{"compound": "Cd6HgTe7", "space_group": "R3m", "method": "HSE06 hybrid DFT", "calculated direct band gap [eV]": 1.054}
{"compound": "AgNCO", "space_group": "R3m, rhombohedral", "method": "HSE06 hybrid DFT", "calculated direct band gap [eV]": 3.181}
{"compound": "PbO2", "space_group": "Pnma, orthorhombic", "system": "uniaxial strain ∥ [010]: +2%", "method": "HSE06 hybrid DFT", "remark": "doubtful", "calculated direct band gap [eV]": 0.526}
{"compound": "K2PbCd2Te4", "space_group": "C2/m", "system": "+2% uniaxial strain along [100]", "method": "B1WC", "calculated direct band gap [eV]": 1.965}